Calculated properties

Formula; Space group; Functional; Atomic volume [Å^3/atom]
Hg2Pb3SSe4; R3m; DFT (r2SCAN); 34